Within PBEsol (partly with r2SCAN force constants) + T-matrix and Boltzmann transport, the point defect Sr_Ga in monoclinic Ga2O3 (octahedral Ga site, charge -1, no free-carrier scattering, 1e20 defects/cm³, averaged over directions) (remark: the same calculation in r2SCAN missed its lab check on dopants that give free carriers; the defect's scattering is probably a little low) is found to have a κ_lat(200 K) of 18.9 W/(m·K), a κ_lat(400 K) of 9.80 W/(m·K) and a κ_lat(600 K) of 6.76 W/(m·K).